Computed values

r2SCAN+D3 gives SbBr3 (P212121) a mass per unit volume of 4.38 g/cm3 and an E_hull (compound itself excluded from the hull) of -256 meV/atom. Experimentally, it has a density of 4.36 g/cm³ (alpha, calculated from X-ray cell).

r2SCAN+rVV10 gives Rb2HfSe3 (Cmcm) a V/N of 33.5 A^3/atom.

the Bethe-Salpeter equation (on r2SCAN's bands) predicts that ordered In0.5Al0.5Cl2 (I41/a) has a S_1 exciton binding energy (BSE) of 1.024 eV, an E(first bright exciton) − E(S_1) of 0.000 meV, a total oscillator strength of the lowest bright exciton of 4.60 per nm³, a f_osc (first bright exciton, optimal polarization) of 13.8 per nm³ and a singlet-triplet splitting of the lowest excitons of 1368.2 meV.

r2SCAN+rVV10 predicts that BiCuSe2 (Pnma) has a magnetic moment of 0.00 μ_B/atom.

r²SCAN gives HfN (P63/mmc) an electrical resistivity at 300 K of 31.5 uOhm cm. Experiment gives HfN (rock-salt, Fm-3m) a resistivity of 33 μΩ cm (bulk, approximate).

the Wannier-Mott model (on r2SCAN's masses and permittivity) gives KGe2H (P63mc) an a_exc (Wannier-Mott) of 81.0 Å and an excitonic binding energy E_B from the Mott–Wannier model of 0.010 eV.

HSE06 predicts that PdTl6O2 (P-31m) has a magnetic moment of 0.00 μ_B/atom.

r2SCAN with independent particles and r2SCAN's gap, at long wavelengths gives SrAs (P63/mmc) (gap: own, wavelength: 589, thickness: 500) a static refractive index in the independent-particle approximation of 3.07 and a zero-frequency birefringence at the independent-particle level of 0.604.

a switching path (energies and Berry phases in r2SCAN+rVV10) predicts that RbNa2Nb3O9 (P3c1) has a theoretical polarization switching field of 3.5 MV/cm.

PBEsol predicts that BeAlB (F-43m) has a magnetic moment of 0.00 μ_B/atom.

r²SCAN predicts that UW4C4 (P4/m) (remark: the magnetic order is undecided) has a largest local moment of 1.48 μB, a μ_0M of 0.01 T, an absolute spin polarisation at the Fermi level of 9 % and a FM stabilisation energy against the most favourable competing order of 0.0 meV per magnetic atom.

r2SCAN+rVV10 with independent particles and HSE06's gap, at long wavelengths gives SrInCl3 (Cmc21) a zero-frequency birefringence at the independent-particle level of 0.018 and a static refractive index in the independent-particle approximation of 1.88.

HSE06 predicts that In2Nb3Br9 (C2/m) has a theoretical minimum direct energy gap of 1.37 eV.

r2SCAN+rVV10 predicts that RbAl3Te5 (Cm) (remark: without LO-TO splitting) has an ω_max(Γ) of 374 cm^-1.

r2SCAN with independent particles and G0W0's gap predicts that InSn2F5 (P-1) (gap: G0W0, wavelength: 589, thickness: 500) has a polarization anisotropy of the absorption onset of 0.23 eV, an abs. coeff. (589 nm) of 0.00 per μm, a photovoltaic efficiency limit for an absorber thickness of 500 nm of 0.0 %, a high-frequency dielectric constant ε_∞ in the independent-particle approximation of 3.15 and an Abbe's number of 25.2.

r²SCAN predicts that ZrBeSi (P63/mmc) has a magnetic moment of 0.00 μ_B/atom.